| crystal | symmetry | theory | result |
|---|---|---|---|
| Cs4Li2PBi | Amm2 | MACE-MPA-0 (machine-learned potential) | lowest optical phonon at the zone centre (negative if imaginary) 16.71 cm⁻¹ |
| InSc3S6 | Cmc2_1 | PET-MAD-S 1.6 (machine-learned potential) | lowest optical phonon at the zone centre (negative if imaginary) 62.21 cm⁻¹ |
| Al4Co3Ag | P4/mmm | DFT-PBEsol | lowest optical phonon at the zone centre (negative if imaginary) 70.70 cm⁻¹ |
| InAgZr | P-62m | PET-MAD-S 1.6 (machine-learned potential) | lowest optical phonon at the zone centre (negative if imaginary) 44.64 cm⁻¹ |
| HfYGe | I4/mmm | PET-MAD-S 1.6 (machine-learned potential) | lowest optical phonon at the zone centre (negative if imaginary) 90.52 cm⁻¹ |
| SnCdPb2S4 | Cmmm | DFT-PBEsol | lowest optical phonon at the zone centre (negative if imaginary) 10.25 cm⁻¹; reflectance at 589 nm 46.52 %; refractive index at 589 nm 4.391; extinction coefficient at 589 nm 1.944; refractive index at 193 nm 1.043; extinction coefficient at 193 nm 1.808 |
| Ni5Cu2Sn | I4/mmm | DFT-PBEsol | lowest optical phonon at the zone centre (negative if imaginary) 132.4 cm⁻¹ |
| CuCoCaSi2 | I-4m2 | SevenNet-0 (machine-learned potential) | lowest optical phonon at the zone centre (negative if imaginary) 117.3 cm⁻¹ |